First-principles data

silver antimonide (AgSb3) (space group Pm-3m) | DFT (PBE) | cell volume per atom 26 A^3/atom
CuPt-ordered InAs0.5Sb0.5 | PBE+D3 | cell volume per atom 33 A^3/atom
titanium tin selenide (TiSnSe4), 2D slab, -0.75% in-plane biaxial strain | DFT (PBEsol) | density of states N(E) averaged over approximately E_F ± 0.2 eV 0.200 states/eV per atom | energy difference ΔE with respect to the unstrained lattice 1.163 meV atom⁻¹ | mean in-plane 2D stress (positive = tensile) -0.603 N/m
GaTe, sheet, on the lattice of GaSe | DFT-LDA | theoretical bandgap energy 0.6 eV
TiMn2 intermetallic (space group P6_3/mmc) | LDA (VWN) | density of states N(E) averaged over approximately E_F ± 0.4 eV 1.346 states/eV per atom | maximum site-projected spin moment 0.000 Bohr magnetons
magnesium zinc selenide (Mg5ZnSe6) (space group R3) | GLLB-SC | harmonic average of the effective mass of holes over crystal directions 0.619 m0
ordered Si2.5Ge0.5N4 (space group Pm), (100) in-plane biaxial strain of -2.4% | GFN1-xTB (tight binding) | cell volume per atom 11 A^3/atom
hafnium tungsten titanium oxide (HfWTi2O8) (space group Cm), uniaxially strained by +4.5% along [010] | DFT (PBEsol) | density of states N(E) averaged over approximately E_F ± 0.4 eV 0.311 states/eV per atom | energy difference ΔE with respect to the unstrained lattice 22.73 meV atom⁻¹ | uniaxial normal stress (compression negative) 12.86 GPa
Ti3Ta3Al2C4 (space group P-3m1), -1.6% biaxial strain in the (11-20) plane | DFT (PBE) | cell volume per atom 13 A^3/atom
TaNbP2 (space group C2), Imm2 order | PET-OMat-S (machine-learned potential) | total energy with respect to the Pc configuration with 38% unlike-atom pairs 0.693 meV atom⁻¹
C1 Hf1 N1 Nb1 (space group P3m1), at the lattice parameters of TaNbCN | DFT (PBE) | average nearest-neighbor distance 2.236 Å | mean Hf-site bond distance (CN = 6) 2.277 Å
NiFe2 intermetallic (space group C2/m) | DFT (PBEsol) | mean Ni-site bond distance (CN = 12) 2.452 Å